With r2SCAN+rVV10, we obtain for m-LaVO4 (treated as non-magnetic) a formation enthalpy of -3.32 eV atom⁻¹. With r2SCAN, we obtain for a neutral missing oxygen atom in rhombohedral PdPt3Sc4O14 [R-3m] a change in total cell magnetization due to one vacancy of 0.00 Bohr magnetons. With r2SCAN+rVV10, we obtain for KScO2 [R-3m] a bulk modulus B0 of 113 GPa. Calculations on orthorhombic MgSnS2 [Cmc2_1] with HSE06+D3 yield a formation enthalpy of -0.97 eV atom⁻¹.